First-principles data

r²SCAN gives the TaNb6 (100) surface (I4/mmm) (6.5 Å thin film) (remark: doubtful: the cells may differ in a second way, such as a distortion that only some of them made, so their differences needn't come from the stated change) a surface energy of 2.7 J/m².

MACE-MPA-0 (machine-learned potential) predicts that the Sc3Te2Se2 (001) surface (C2/m) (13.6 Å thin film) has a surface energy of 0.3 J/m².

revTPSS gives Mg4Nb4FeRu3Ni4 (P-43m) a density of states within about 0.4 eV of the Fermi level of 0.781 states/eV per atom.

GGA-PBEsol gives the (110) surface of Cs2NaTiBr6 (Fm-3m) (15.4 Å film) a work function of 4.1 eV.

GGA-PBEsol gives a (11-20) film of Mo2C (about 10 Å thick, with Ti for the outermost Mo) a density of states within about 0.2 eV of the Fermi level of 0.732 states/eV per atom, a spin polarisation near the Fermi level of 0.38 % and a largest spin moment on one atom of 0.030 μB.

r2SCAN+rVV10 predicts that WTlOBr4 (P-1) has a lattice constant a of 3.782 Å, a lattice constant b of 6.755 Å and a lattice constant c of 7.774 Å.

LDA (VWN) predicts that Sr3CaO4 (Pm-3m) has a hole mass (harmonic mean over directions) of 0.842 m_e.

GGA-PBEsol gives the UCrO4 (001) surface (P2_1/c) (10.7 Å thin film) an electron affinity of 3.4 eV.

r²SCAN gives a neutral V vacancy in VOF (P41212) (24-atom cell) a mean outward shift of the defect site's first shell of neighbours of 0.212 Å and a largest shift of a host atom of 0.379 Å.

r2SCAN+SOC predicts that Ti2WRu (P4/mmm) has a volume of 15 Å³ per atom.

r2SCAN+rVV10+SOC predicts that K2PbSeTe (P2_1/m) has a hole mass (harmonic mean over directions) of 0.755 m_e.

SevenNet-0 (machine-learned potential) gives the (100) surface of YZn2Ga2 (I4/mmm) (12.1 Å film) (remark: doubtful: the cells may differ in a second way, such as a distortion that only some of them made, so their differences needn't come from the stated change) a surface energy of 0.8 J/m².

rMS-RPBEl gives a neutral Hf monovacancy (V(Hf)) (next to 3 C and 3 N) in Hf2TaC2N (P3m1) (relative to the pure elements, supercell of 54 atoms) (remark: doubtful: it includes the strain energy of another functional's geometry) a formation energy of 4.6 eV.

TM gives a substitutional As impurity (As(Ir)) in Ir (I4/mmm) (1 out of 36) a density of states within about 0.4 eV of the Fermi level of 0.965 states/eV per atom.

GGA-PBEsol gives the hexagonal Ni3N (11-20) surface (11.4 Å thin film) a theoretical band gap of 0.0 eV.

MACE-MPA-0 (machine-learned potential) predicts that a neutral O self-interstitial (O(i)) in Ca3CuRhO6 (C2/c) (relative to the pure elements, supercell of 44 atoms) has a formation energy of 0.6 eV.